First-principles data

[GGA-PBEsol] HfZrAs2S2 (Imm2): density of states within about 0.2 eV of the Fermi level = 0.169 states/eV per atom, shear modulus (Hill average) = 74.73 GPa, Young's modulus (Hill average) = 183.9 GPa, Poisson's ratio (Hill average) = 0.230, longitudinal speed of sound in a polycrystal = 5.420 km/s, transverse speed of sound in a polycrystal = 3.209 km/s